DFT results

## W$_2$MoGe$_3$Si$_3$ (I4mm, no. 107)
DFT-r2SCAN results
remark: without LO-TO splitting
highest-frequency Γ mode without LO–TO splitting: 410 cm^-1

## ordered Cs$_{0.2}$Rb$_{0.8}$I (Immm, no. 71)
PET-OMat-S (machine-learned potential) results
remark: without LO-TO splitting
highest-frequency Γ mode without LO–TO splitting: 79 cm^-1

## Y$_3$CuAl$_5$ (P$\bar{6}$2m, no. 189)
DFT-PBEsol results
remark: without LO-TO splitting
highest-frequency Γ mode without LO–TO splitting: 304 cm^-1

## ordered MoGe$_{0.5}$Si$_{1.5}$ (P4mm, no. 99)
MACE-MPA-0 (machine-learned potential) results
remark: without LO-TO splitting
highest-frequency Γ mode without LO–TO splitting: 394 cm^-1

## CoPt$_2$Cu$_2$ (R3m, no. 160)
MACE-MPA-0 (machine-learned potential) results
remark: without LO-TO splitting
highest-frequency Γ mode without LO–TO splitting: 234 cm^-1

## La$_2$NiSb (Pnma, no. 62)
DFT-PBEsol results
remark: without LO-TO splitting
highest-frequency Γ mode without LO–TO splitting: 182 cm^-1

## NiCu$_5$Al$_4$ (Cm, no. 8)
PET-OMat-S (machine-learned potential) results
remark: without LO-TO splitting
highest-frequency Γ mode without LO–TO splitting: 382 cm^-1

## Mo$_2$Ru$_3$Ni (P$\bar{6}$m2, no. 187)
DFT-PBEsol results
remark: without LO-TO splitting
highest-frequency Γ mode without LO–TO splitting: 255 cm^-1

## Ru2IrCuAl2 (P4/mmm)
BEEF-vdW results
remark: without LO-TO splitting
highest-frequency Γ mode without LO–TO splitting: 371 cm^-1

## GaSnBi (I4mm)
PET-OMat-S (machine-learned potential) results
remark: without LO-TO splitting
highest-frequency Γ mode without LO–TO splitting: 110 cm^-1

## V$_4$Al$_3$ (I4/mmm, no. 139)
SevenNet-l3i5 (machine-learned potential) results
remark: without LO-TO splitting
highest-frequency Γ mode without LO–TO splitting: 323 cm^-1

## ScAg$_2$InO$_4$ (P$\bar{3}$m1, no. 164)
MACE-MPA-0 (machine-learned potential) results
remark: without LO-TO splitting
highest-frequency Γ mode without LO–TO splitting: 588 cm^-1